DFT results

Formula & Space group & Method & n(Fe 3d) per atom summed over filled states & Iron 3d band centre (filled states only, valence band top at zero) [eV] & n(N 2p) per atom summed over filled states & Nitrogen 2p band centre (filled states only, valence band top at zero) [eV] \\
\hline
orthorhombic FeLiN & No. 62 & r²SCAN & 6.3 & -3.00 & 4.5 & -4.10 \\